According to DFT (r2SCAN), an In atom (neighbours O at 2.05, 2.08, 2.08 and 2.21 Å; nearest metal Ga at 3.08 Å; 2.44 Å from the defect) at an O vacancy (charge +1; the missing O was bonded to 2 In and 1 Ga; nearest metals Ga at 1.8 Å, In at 2.3 Å, In at 2.4 Å, Ga at 3.2 Å and In at 3.4 Å) in amorphous InGaZnO4 of low density (5.24 g/cm³) (remark: a learned potential made the glass; this form is never the stable one in HSE06) has an atomic s spin population ρ_s in the PAW sphere of 0.005 electrons, an atomic p spin population (PAW sphere) of 0.002 electrons and a d spin density integrated over the atom's PAW sphere of 0.003 electrons.
At the LAK on r2SCAN geometries level, an In atom (neighbours O at 2.12, 2.15, 2.21, 2.22, 2.27 and 2.27 Å; nearest metal Ga at 2.99 Å; 4.83 Å from the defect) at an O vacancy (charge +1; the missing O was bonded to 2 Ga and 1 Zn; nearest metals Ga at 1.6 Å, Zn at 2.6 Å, Ga at 2.7 Å, Ga at 2.9 Å and Ga at 3.1 Å) in amorphous mixed oxide of indium, gallium and zinc in the atomic proportions 1:2:1 (remark: a learned potential made the glass; this form is never the stable one in HSE06) shows an atomic s spin population ρ_s in the PAW sphere of 0.002 electrons, an atomic p spin population (PAW sphere) of 0.001 electrons and a d spin density integrated over the atom's PAW sphere of 0.001 electrons.
At the LAK on r2SCAN geometries level, an O atom (neighbours Zn at 2.02 Å (which has 5 O), Zn at 2.06 Å (5 O), In at 2.11 Å (4 O), In at 2.16 Å (6 O); 2.62 Å from the defect) at interstitial H (charge 0; as H on metal; nearest metals Zn at 1.9 Å, In at 2.0 Å, Ga at 2.6 Å, In at 2.9 Å and Zn at 3.0 Å) in amorphous In-Ga-Zn oxide (In:Ga:Zn = 3:1:2) (remark: a learned potential made the glass; the structure isn't a minimum in HSE06; this form is never the stable one in HSE06) shows an atomic s spin population ρ_s in the PAW sphere of 0.003 electrons and an atomic p spin population (PAW sphere) of 0.114 electrons.
According to LAK on r2SCAN geometries, an O atom (neighbours Ga at 1.80 Å (which has 4 O), Zn at 1.92 Å (4 O), Zn at 1.97 Å (5 O); H at 2.25 Å; 2.24 Å from the defect) at an O vacancy holding two H (charge +1; as two H on metals; the missing O was bonded to 2 Ga and 2 Zn; nearest metals Ga at 2.2 Å, Zn at 2.4 Å, Ga at 2.4 Å, Zn at 2.6 Å and Ga at 3.6 Å) in amorphous gallium-zinc oxide (2:1 Ga:Zn) (remark: a learned potential made the glass; this form is never the stable one in HSE06) has an atomic s spin population ρ_s in the PAW sphere of 0.005 electrons and an atomic p spin population (PAW sphere) of 0.102 electrons.
At the DFT (r2SCAN) level, an In atom (neighbours O at 2.10, 2.12, 2.19, 2.19 and 2.29 Å; nearest metal Zn at 3.01 Å; 3.67 Å from the defect) at an O vacancy (charge +1; the missing O was bonded to 4 In; nearest metals In at 1.9 Å, In at 2.1 Å, In at 2.4 Å, In at 2.9 Å and In at 3.7 Å) in amorphous indium-zinc oxide (5:1 In:Zn) (remark: a learned potential made the glass; it may ionize in a larger cell; this form is never the stable one in HSE06) shows an atomic s spin population ρ_s in the PAW sphere of 0.002 electrons, an atomic p spin population (PAW sphere) of 0.000 electrons and a d spin density integrated over the atom's PAW sphere of 0.000 electrons.
According to LAK on r2SCAN geometries, an H atom (no metal; nearest O at 2.22 and 2.25 Å; H at 0.771 Å) at an O vacancy holding two H (charge +1; as H2; the missing O was bonded to 3 Ga; nearest metals Ga at 1.9 Å, Ga at 2.4 Å, Ga at 2.8 Å, Ga at 3.0 Å and Ga at 3.2 Å) in amorphous In-Ga-Zn oxide (In:Ga:Zn = 1:4:1) (remark: a learned potential made the glass; this form is never the stable one in HSE06) has an atomic s spin population ρ_s in the PAW sphere of 0.066 electrons.
According to DFT (r2SCAN), an O atom (neighbours Ga at 1.80 Å (which has 3 O), Ga at 1.85 Å (5 O), Zn at 2.07 Å (5 O); 3.24 Å from the defect) at an O vacancy holding one H (charge 0; as H on metal; the missing O was bonded to 3 Ga; nearest metals Ga at 1.5 Å, Ga at 1.8 Å, Ga at 2.1 Å, Ga at 3.2 Å and Ga at 3.7 Å) in amorphous gallium-zinc oxide (5:1 Ga:Zn) (remark: a learned potential made the glass; this form is never the stable one in HSE06) has an atomic s spin population ρ_s in the PAW sphere of 0.003 electrons and an atomic p spin population (PAW sphere) of 0.054 electrons.
According to HSE06 on r2SCAN geometries, an O atom (neighbours In at 2.09 Å (which has 6 O), In at 2.12 Å (4 O), In at 2.16 Å (5 O); 3.0 Å from the defect) at an O vacancy (charge +1; the missing O was bonded to 2 In and 1 Ga; nearest metals Ga at 1.8 Å, In at 2.1 Å, In at 2.4 Å, In at 2.8 Å and Ga at 3.4 Å) in amorphous mixed oxide of indium, gallium and zinc in the atomic proportions 2:1:1 (remark: a learned potential made the glass; this form is never the stable one in HSE06) has an atomic s spin population ρ_s in the PAW sphere of 0.006 electrons and an atomic p spin population (PAW sphere) of 0.059 electrons.
According to DFT (r2SCAN), a Ga atom (neighbours O at 1.88, 1.90, 1.90, 1.99 and 2.07 Å; nearest metal Ga at 2.91 Å; 3.92 Å from the defect) at an O vacancy (charge +1; the missing O was bonded to 3 Ga; nearest metals Ga at 1.5 Å, Ga at 1.9 Å, Ga at 2.1 Å, Ga at 3.2 Å and Ga at 3.5 Å) in amorphous indium-gallium oxide (1:5 In:Ga) (remark: a learned potential made the glass; this form is never the stable one in HSE06) has an atomic s spin population ρ_s in the PAW sphere of 0.002 electrons, an atomic p spin population (PAW sphere) of 0.002 electrons and a d spin density integrated over the atom's PAW sphere of 0.001 electrons.
At the DFT (r2SCAN) level, an H atom (neighbours Zn at 1.59 Å (which has 3 O), Zn at 1.72 Å (3 O); nearest O at 2.45 and 2.66 Å) at interstitial H (charge 0; as H on metal; nearest metals Zn at 1.6 Å, Zn at 1.7 Å, Zn at 2.6 Å, Zn at 2.7 Å and Ga at 3.3 Å) in amorphous Ga-Zn oxide (Ga:Zn = 1:5) (remark: a learned potential made the glass; the structure isn't a minimum in HSE06; this form is never the stable one in HSE06) shows an atomic s spin population ρ_s in the PAW sphere of 0.083 electrons.
According to DFT (r2SCAN), an In atom (neighbours O at 2.04, 2.08, 2.16 and 2.51 Å; nearest metal In at 3.10 Å; 1.86 Å from the defect) with the most spin in its sphere at an O vacancy (charge +1; the missing O was bonded to 3 In and 1 Ga; nearest metals In at 1.9 Å, In at 2.1 Å, Ga at 2.2 Å, In at 2.7 Å and Ga at 3.3 Å) in amorphous indium-gallium oxide (2:1 In:Ga) (remark: a learned potential made the glass; this form is never the stable one in HSE06) has an atomic s spin population ρ_s in the PAW sphere of 0.111 electrons, an atomic p spin population (PAW sphere) of 0.083 electrons and a d spin density integrated over the atom's PAW sphere of 0.006 electrons.
At the LAK on r2SCAN geometries level, an H atom (neighbours Ga at 1.58 Å (which has 3 O), Zn at 2.02 Å (3 O), Zn at 2.12 Å (4 O); nearest O at 2.38 and 2.72 Å) at an O vacancy holding one H (charge 0; as H on metal; the missing O was bonded to 1 Ga and 3 Zn; nearest metals Ga at 1.8 Å, Zn at 2.0 Å, Zn at 2.0 Å, Zn at 2.6 Å and In at 3.3 Å) in amorphous In-Ga-Zn oxide (In:Ga:Zn = 1:3:6) (remark: a learned potential made the glass; this form is never the stable one in HSE06) shows an atomic s spin population ρ_s in the PAW sphere of 0.001 electrons.
According to LAK on r2SCAN geometries, an In atom (neighbours O at 2.10, 2.11, 2.21, 2.23 and 2.36 Å; nearest metal Ga at 3.10 Å; 1.71 Å from the defect) at an O vacancy (charge +1; the missing O was bonded to 2 In and 1 Ga; nearest metals In at 1.7 Å, Ga at 2.0 Å, In at 2.3 Å, In at 3.0 Å and In at 3.4 Å) in amorphous mixed oxide of indium, gallium and zinc in the atomic proportions 3:1:1 (remark: a learned potential made the glass; it may ionize in a larger cell; this form is never the stable one in HSE06) has an atomic s spin population ρ_s in the PAW sphere of 0.053 electrons, an atomic p spin population (PAW sphere) of 0.044 electrons and a d spin density integrated over the atom's PAW sphere of 0.004 electrons.
At the DFT (r2SCAN) level, an In atom (neighbours O at 2.08, 2.15, 2.16, 2.22 and 2.25 Å; nearest metal In at 3.00 Å; 2.14 Å from the defect) at an O vacancy (charge +1; the missing O was bonded to 3 In; nearest metals In at 2.1 Å, In at 2.1 Å, In at 2.5 Å, Zn at 2.9 Å and In at 3.3 Å) in amorphous mixed oxide of indium, gallium and zinc in the atomic proportions 4:2:3 (remark: a learned potential made the glass; it may ionize in a larger cell; this form is never the stable one in HSE06) shows an atomic s spin population ρ_s in the PAW sphere of 0.034 electrons, an atomic p spin population (PAW sphere) of 0.031 electrons and a d spin density integrated over the atom's PAW sphere of 0.009 electrons.
According to HSE06 on r2SCAN geometries, a Ga atom (neighbours O at 1.86, 1.87, 1.88 and 1.88 Å; nearest metal Ga at 3.18 Å; 4.46 Å from the defect) at an O vacancy (charge +1; the missing O was bonded to 3 Ga; nearest metals Ga at 1.7 Å, Ga at 2.0 Å, Ga at 2.8 Å, Ga at 3.1 Å and Ga at 3.4 Å) in am-Ga₂O₃ (remark: a learned potential made the glass; it may ionize in a larger cell; this form is never the stable one in HSE06) has an atomic s spin population ρ_s in the PAW sphere of 0.006 electrons, an atomic p spin population (PAW sphere) of 0.002 electrons and a d spin density integrated over the atom's PAW sphere of 0.000 electrons.
According to HSE06 on r2SCAN geometries, an In atom (neighbours O at 2.05, 2.10, 2.12, 2.14 and 2.18 Å; nearest metal Zn at 2.99 Å; 2.8 Å from the defect) at interstitial H (charge 0; as H on metal; nearest metals Zn at 2.0 Å, In at 2.2 Å, Zn at 2.6 Å, In at 2.8 Å and In at 3.1 Å) in amorphous mixed oxide of indium, gallium and zinc in the atomic proportions 4:1:1 (remark: a learned potential made the glass; the structure isn't a minimum in HSE06; this form is never the stable one in HSE06) has an atomic s spin population ρ_s in the PAW sphere of -0.002 electrons, an atomic p spin population (PAW sphere) of -0.003 electrons and a d spin density integrated over the atom's PAW sphere of -0.001 electrons.
According to LAK on r2SCAN geometries, a Zn atom (neighbours O at 1.94, 1.96, 2.01 and 2.03 Å; H at 1.80 Å; nearest metal Zn at 2.85 Å; 1.8 Å from the defect) at interstitial H (charge 0; as H on metal; nearest metals Zn at 1.8 Å, Zn at 1.8 Å, In at 2.1 Å, Zn at 2.9 Å and In at 3.5 Å) in amorphous mixed oxide of indium, gallium and zinc in the atomic proportions 5:1:6 (remark: a learned potential made the glass; the structure isn't a minimum in HSE06; this form is never the stable one in HSE06) has an atomic s spin population ρ_s in the PAW sphere of -0.010 electrons, an atomic p spin population (PAW sphere) of -0.007 electrons and a d spin density integrated over the atom's PAW sphere of 0.068 electrons.
According to DFT (r2SCAN), an O atom (neighbours Ga at 1.86 Å (which has 4 O), Zn at 1.97 Å (4 O), In at 2.19 Å (5 O), In at 2.35 Å (6 O); 3.06 Å from the defect) at an O vacancy holding one H (charge 0; as H on metal; the missing O was bonded to 2 In, 1 Ga and 1 Zn; nearest metals In at 2.0 Å, In at 2.0 Å, In at 2.6 Å, In at 3.3 Å and Ga at 3.5 Å) in amorphous mixed oxide of indium, gallium and zinc in the atomic proportions 5:1:3 (remark: a learned potential made the glass; the structure isn't a minimum in HSE06; it may ionize in a larger cell; this form is never the stable one in HSE06) has an atomic s spin population ρ_s in the PAW sphere of 0.005 electrons and an atomic p spin population (PAW sphere) of 0.039 electrons.
At the DFT (r2SCAN) level, an In atom (neighbours O at 2.07, 2.08, 2.11 and 2.12 Å; nearest metal Zn at 2.91 Å; 4.34 Å from the defect) at an O vacancy holding one H (charge 0; as H on metal; the missing O was bonded to 1 In, 1 Ga and 2 Zn; nearest metals In at 2.0 Å, In at 2.0 Å, Zn at 2.1 Å, Ga at 2.6 Å and Zn at 3.3 Å) in amorphous mixed oxide of indium, gallium and zinc in the atomic proportions 1:1:2 (remark: a learned potential made the glass; it may ionize in a larger cell; this form is never the stable one in HSE06) shows an atomic s spin population ρ_s in the PAW sphere of 0.005 electrons, an atomic p spin population (PAW sphere) of 0.001 electrons and a d spin density integrated over the atom's PAW sphere of 0.000 electrons.
At the HSE06 on r2SCAN geometries level, an In atom (neighbours O at 2.08, 2.08, 2.13, 2.13 and 2.18 Å; nearest metal Zn at 2.98 Å; 3.24 Å from the defect) at interstitial H (charge 0; as H on metal; nearest metals Zn at 1.8 Å, Zn at 1.8 Å, Zn at 1.9 Å, Zn at 2.8 Å and In at 3.2 Å) in amorphous In-Zn oxide (In:Zn = 1:2) (remark: a learned potential made the glass; this form is never the stable one in HSE06) shows an atomic s spin population ρ_s in the PAW sphere of -0.001 electrons, an atomic p spin population (PAW sphere) of -0.002 electrons and a d spin density integrated over the atom's PAW sphere of 0.001 electrons.
At the LAK on r2SCAN geometries level, an In atom (neighbours O at 2.07, 2.08, 2.14, 2.27 and 2.29 Å; nearest metal Ga at 3.00 Å; 5.42 Å from the defect) at an O vacancy (charge +1; the missing O was bonded to 2 In, 1 Ga and 1 Zn; nearest metals Ga at 1.8 Å, Zn at 1.9 Å, In at 2.7 Å, In at 2.8 Å and Zn at 3.3 Å) in amorphous mixed oxide of indium, gallium and zinc in the atomic proportions 2:1:2 (remark: a learned potential made the glass; this form is never the stable one in HSE06) shows an atomic s spin population ρ_s in the PAW sphere of 0.001 electrons, an atomic p spin population (PAW sphere) of 0.000 electrons and a d spin density integrated over the atom's PAW sphere of 0.000 electrons.
According to HSE06 on r2SCAN geometries, an H atom (neighbours Zn at 1.66 Å (which has 4 O), In at 2.22 Å (5 O); nearest O at 2.16 and 2.45 Å) with the most spin in its sphere at interstitial H (charge 0; as H on metal; nearest metals Zn at 1.7 Å, In at 2.2 Å, Zn at 2.3 Å, In at 2.6 Å and Zn at 2.9 Å) in amorphous indium-zinc oxide (1:1 In:Zn) (remark: a learned potential made the glass; the structure isn't a minimum in HSE06; this form is never the stable one in HSE06) has an atomic s spin population ρ_s in the PAW sphere of 0.202 electrons.
According to HSE06 on r2SCAN geometries, a Ga atom (neighbours O at 1.79, 1.83 and 1.86 Å; nearest metal Zn at 2.69 Å; 1.68 Å from the defect) with the most spin in its sphere at an O vacancy (charge +1; the missing O was bonded to 2 Ga and 1 Zn; nearest metals Ga at 1.7 Å, Ga at 1.9 Å, Zn at 2.6 Å, Zn at 2.8 Å and Ga at 3.3 Å) in amorphous gallium-zinc oxide (1:1 Ga:Zn) (remark: a learned potential made the glass; it may ionize in a larger cell; this form is never the stable one in HSE06) has an atomic s spin population ρ_s in the PAW sphere of 0.077 electrons, an atomic p spin population (PAW sphere) of 0.085 electrons and a d spin density integrated over the atom's PAW sphere of 0.014 electrons.
At the HSE06 on r2SCAN geometries level, a Zn atom (neighbours O at 1.87, 1.94, 2.00 and 2.10 Å; nearest metal Zn at 2.83 Å; 3.14 Å from the defect) at interstitial H (charge 0; as H on metal; nearest metals Zn at 1.7 Å, Zn at 2.0 Å, Zn at 2.0 Å, Zn at 2.7 Å and Zn at 3.1 Å) in amorphous indium-zinc oxide (1:3 In:Zn) (remark: a learned potential made the glass; the structure isn't a minimum in HSE06; this form is never the stable one in HSE06) shows an atomic s spin population ρ_s in the PAW sphere of -0.001 electrons, an atomic p spin population (PAW sphere) of -0.002 electrons and a d spin density integrated over the atom's PAW sphere of 0.002 electrons.
According to HSE06 on r2SCAN geometries, an O atom (neighbours Ga at 1.84 Å (which has 4 O), In at 2.02 Å (3 O), In at 2.25 Å (5 O); 4.25 Å from the defect) at interstitial H (charge 0; as a hydroxyl; nearest metals Ga at 2.4 Å, Ga at 2.6 Å, In at 2.7 Å, In at 2.8 Å and Ga at 2.8 Å) in amorphous indium-gallium oxide (1:1 In:Ga) (remark: a learned potential made the glass; this form is never the stable one in HSE06) has an atomic s spin population ρ_s in the PAW sphere of 0.005 electrons and an atomic p spin population (PAW sphere) of 0.049 electrons.
According to LAK on r2SCAN geometries, an O atom (neighbours Ga at 1.83 Å (which has 3 O), Zn at 1.98 Å (4 O), In at 2.17 Å (6 O); 3.24 Å from the defect) at an O vacancy (charge +1; the missing O was bonded to 2 In and 2 Ga; nearest metals Ga at 1.8 Å, Ga at 1.9 Å, In at 2.2 Å, In at 2.4 Å and Ga at 3.5 Å) in amorphous mixed oxide of indium, gallium and zinc in the atomic proportions 3:2:1 (remark: a learned potential made the glass; this form is never the stable one in HSE06) has an atomic s spin population ρ_s in the PAW sphere of 0.004 electrons and an atomic p spin population (PAW sphere) of 0.064 electrons.